Computed values

orthorhombic Ag₃NbSeTe₃ (Ima2) by PBEsol => heat of formation -0.25 eV/atom